Simulation summary

Compound; Symmetry; Case; Functional; Remark; Result
tetragonal BMo2; -; biaxially strained by -3% in the (100) plane; mBEEF; doubtful: the k-mesh, or the interpolation on it, may be too coarse; DOS near EF (about ±0.2 eV) 0.637 states/eV per atom
VMo3S7Se; Cm; -; GFN1-xTB (tight binding); -; DOS near EF (about ±0.4 eV) 0.555 states/eV per atom